{"compound": "V3Ta2HfC3", "space_group": "P3m1", "method": "PET-OMat-S (machine-learned potential)", "elastic constant C44 [GPa]": 61.82, "Poisson's ratio from the Hill-averaged bulk and shear moduli": 0.317, "longitudinal wave velocity of the polycrystalline aggregate [km s⁻¹]": 5.459, "polycrystalline transverse sound velocity [km s⁻¹]": 2.827, "elastic-constant Debye temperature TD [K]": 402.7}
{"compound": "AlInTi4", "space_group": "P-6m2", "method": "MACE-MPA-0 (machine-learned potential)", "elastic constant C44 [GPa]": 59.16, "Poisson's ratio from the Hill-averaged bulk and shear moduli": 0.279, "longitudinal wave velocity of the polycrystalline aggregate [km s⁻¹]": 6.336, "polycrystalline transverse sound velocity [km s⁻¹]": 3.506, "elastic-constant Debye temperature TD [K]": 447.4}
{"compound": "AuRbS2", "space_group": "P4/mbm", "method": "SevenNet-l3i5 (machine-learned potential)", "elastic constant C44 [GPa]": 5.60, "Poisson's ratio from the Hill-averaged bulk and shear moduli": 0.329, "longitudinal wave velocity of the polycrystalline aggregate [km s⁻¹]": 2.505, "polycrystalline transverse sound velocity [km s⁻¹]": 1.265, "elastic-constant Debye temperature TD [K]": 140.1}
{"compound": "TiSi3C4", "space_group": "P3m1", "method": "PET-OMAD-S (machine-learned potential)", "elastic constant C44 [GPa]": 61.45, "Poisson's ratio from the Hill-averaged bulk and shear moduli": 0.271, "longitudinal wave velocity of the polycrystalline aggregate [km s⁻¹]": 9.917, "polycrystalline transverse sound velocity [km s⁻¹]": 5.557, "elastic-constant Debye temperature TD [K]": 828.2}
{"compound": "Zn3Cd2STe4", "space_group": "R3m", "method": "Stillinger-Weber (force field)", "elastic constant C44 [GPa]": 21.13, "Poisson's ratio from the Hill-averaged bulk and shear moduli": 0.321, "longitudinal wave velocity of the polycrystalline aggregate [km s⁻¹]": 3.784, "polycrystalline transverse sound velocity [km s⁻¹]": 1.942, "elastic-constant Debye temperature TD [K]": 212.2}
{"compound": "Cu4Y4O4SSe3", "space_group": "P4mm", "method": "PET-OMAD-S (machine-learned potential)", "elastic constant C44 [GPa]": 29.74, "Poisson's ratio from the Hill-averaged bulk and shear moduli": 0.300, "longitudinal wave velocity of the polycrystalline aggregate [km s⁻¹]": 4.747, "polycrystalline transverse sound velocity [km s⁻¹]": 2.536, "elastic-constant Debye temperature TD [K]": 338.1}
{"compound": "NiFeLaSi2", "space_group": "I-4m2", "method": "MACE-MPA-0 (machine-learned potential)", "elastic constant C44 [GPa]": 75.28, "Poisson's ratio from the Hill-averaged bulk and shear moduli": 0.230, "longitudinal wave velocity of the polycrystalline aggregate [km s⁻¹]": 5.627, "polycrystalline transverse sound velocity [km s⁻¹]": 3.331, "elastic-constant Debye temperature TD [K]": 433.1}
{"compound": "LiZnNO4", "space_group": "I-4", "method": "SevenNet-l3i5+D3(BJ) (machine-learned potential)", "elastic constant C44 [GPa]": 30.51, "Poisson's ratio from the Hill-averaged bulk and shear moduli": 0.339, "longitudinal wave velocity of the polycrystalline aggregate [km s⁻¹]": 5.723, "polycrystalline transverse sound velocity [km s⁻¹]": 2.827, "elastic-constant Debye temperature TD [K]": 428.6}
{"compound": "Ga2CuLaMg", "space_group": "I-4m2", "method": "MACE-MPA-0 (machine-learned potential)", "elastic constant C44 [GPa]": 41.06, "Poisson's ratio from the Hill-averaged bulk and shear moduli": 0.280, "longitudinal wave velocity of the polycrystalline aggregate [km s⁻¹]": 4.162, "polycrystalline transverse sound velocity [km s⁻¹]": 2.299, "elastic-constant Debye temperature TD [K]": 276.8}
{"compound": "NbTi2Sb", "space_group": "P4/mmm", "method": "MACE-MPA-0 (machine-learned potential)", "elastic constant C44 [GPa]": 56.38, "Poisson's ratio from the Hill-averaged bulk and shear moduli": 0.332, "longitudinal wave velocity of the polycrystalline aggregate [km s⁻¹]": 5.406, "polycrystalline transverse sound velocity [km s⁻¹]": 2.711, "elastic-constant Debye temperature TD [K]": 343.3}
{"compound": "AgLuSSe", "space_group": "R-3m", "method": "MACE-MPA-0 (machine-learned potential)", "elastic constant C44 [GPa]": 24.67, "Poisson's ratio from the Hill-averaged bulk and shear moduli": 0.410, "longitudinal wave velocity of the polycrystalline aggregate [km s⁻¹]": 3.312, "polycrystalline transverse sound velocity [km s⁻¹]": 1.296, "elastic-constant Debye temperature TD [K]": 154.2}
{"compound": "Al3P2As", "space_group": "I-4m2", "method": "MACE-MPA-0 (machine-learned potential)", "elastic constant C44 [GPa]": 58.04, "Poisson's ratio from the Hill-averaged bulk and shear moduli": 0.304, "Vickers hardness HV from an empirical formula [GPa]": 6.349, "longitudinal wave velocity of the polycrystalline aggregate [km s⁻¹]": 7.300, "polycrystalline transverse sound velocity [km s⁻¹]": 3.872, "elastic-constant Debye temperature TD [K]": 463.4}
{"compound": "Pt2BaBAs", "space_group": "I4mm", "method": "PET-OMat-S (machine-learned potential)", "elastic constant C44 [GPa]": 30.54, "Poisson's ratio from the Hill-averaged bulk and shear moduli": 0.344, "longitudinal wave velocity of the polycrystalline aggregate [km s⁻¹]": 3.314, "polycrystalline transverse sound velocity [km s⁻¹]": 1.616, "elastic-constant Debye temperature TD [K]": 197.4}
{"compound": "HgB2C8N8", "space_group": "P-3m1", "method": "rVV10", "elastic constant C44 [GPa]": 4.91, "Poisson's ratio from the Hill-averaged bulk and shear moduli": 0.356}
{"compound": "AlInN2", "space_group": "P3m1", "method": "PET-OMAD-S (machine-learned potential)", "elastic constant C44 [GPa]": 58.78, "Poisson's ratio from the Hill-averaged bulk and shear moduli": 0.307, "Vickers hardness HV from an empirical formula [GPa]": 10.67, "longitudinal wave velocity of the polycrystalline aggregate [km s⁻¹]": 6.816, "polycrystalline transverse sound velocity [km s⁻¹]": 3.598, "elastic-constant Debye temperature TD [K]": 510.4}
{"compound": "AgNiP", "space_group": "F-43m", "method": "DFT-PBEsol", "elastic constant C44 [GPa]": 20.01, "Poisson's ratio from the Hill-averaged bulk and shear moduli": 0.410, "longitudinal wave velocity of the polycrystalline aggregate [km s⁻¹]": 4.865, "polycrystalline transverse sound velocity [km s⁻¹]": 1.897, "elastic-constant Debye temperature TD [K]": 261.9}